Computed values

Q: What does vdW-DF2 give for NMe3 adsorbed on bare Rh(111) (intact molecule, surface coverage 1.01 nm^-2)?
A: The shortest bond from adsorbate N to surface Rh is 2.36 angstrom.